Simulation summary

We ran DFT-PBEsol on the (110) CoNiSi2 surface (#26) (11.0 Å thick film) and found that its density of states within about 0.2 eV of the Fermi level is 0.484 states/eV per atom. When a two-dimensional structure of AsSbCl3I3 is calculated with revPBE, the calculated band gap is 2.92 eV. We ran vdW-DF-C09 on a substitutional cadmium impurity at the sodium site in NaSi2N3 (#36) (25% Cd doping) (remark: doubtful) and found that its net spin moment of the cell is 0.245 μB and its largest spin moment on one atom is 0.107 μB. When the (100) RbO surface (#71) (8.3 Å thick film) is calculated with WC, the electron affinity is 0.93 eV. We ran MACE-MPA-0 (machine-learned potential) on TiNbSi4 (#38) and found that its bulk modulus is 159 GPa. When the (11-20) face of SiC (silicon carbide) (#194) (8.6 Å thick film) is calculated with DFT-r2SCAN, the work function is 5.52 eV. Measurements on SiC (4H, P63mc) find a work function of 4.5 eV. When a sheet of Ga4Se3S (Cm) (4 layers) is calculated with DFT (LDA), the calculated smallest direct gap is 1.089 eV. We ran DFT (LDA) on Ga6P3SbAs2 (#6) (remark: doubtful: the gap is so narrow that the bands may be inverted) and found that its electron effective mass is 0.04 m_e.